First-principles data

1. aqueous conversion of [La(C2H3O2)(OH)(H2O)7]⁺ (capped square antiprismatic, singlet, ligand bound by 1 carboxyl O) to [La(C2H3O2)(OH)(H2O)6]⁺ (dodecahedral, singlet, ligand bound by 1 carboxyl O), balanced by liquid water; ligand, in any protonation state: acetate: ωB97M-V/SMD//B3LYP-D4 with no outer waters (remark: not checked against measurements) standard Gibbs free energy change at 25 °C -2.3 kJ/mol
2. aqueous conversion of [Mo(C2H4NO2)(H2O)4]²⁺ (octahedral, quartet, ligand bound by 1 amine N and 1 carboxyl O) to [Mo(C2H5NO2)(OH)(H2O)4]²⁺ (octahedral, quartet, ligand bound by 1 carboxyl O, protonated at amine N), balanced by liquid water; ligand, in any protonation state: glycinate: r2SCAN-D4/SMD//B3LYP-D4 with no outer waters (remark: not checked against measurements) standard Gibbs free energy change at 25 °C 4.6 kJ/mol
3. the aqueous conversion of [CrO3(H3PO4)] (tetrahedral, singlet, ligand bound by 1 phosphoryl O, protonated at phosphoryl O ×3) to [CrO2(H2PO4)(OH)] (tetrahedral, singlet, ligand bound by 1 phosphoryl O, protonated at phosphoryl O ×2), balanced by liquid water; ligand, in any protonation state: phosphate: ωB97M-V/SMD//B3LYP-D4 with no outer waters (remark: not checked against measurements) standard Gibbs free energy change at 25 °C 9.3 kJ/mol
4. aqueous conversion of [Co(C2H3O2)3(H2O)3]⁻ (octahedral, quartet, ligand bound by 3 carboxyl O) to [Co(C2H3O2)3(H2O)]⁻ (octahedral, quartet, ligand bound by 5 carboxyl O), balanced by liquid water; ligand, in any protonation state: acetate: LC-ωPBE-D3(BJ)/SMD//B3LYP-D4 with no outer waters (remark: not checked against measurements) standard Gibbs free energy change at 25 °C -20.5 kJ/mol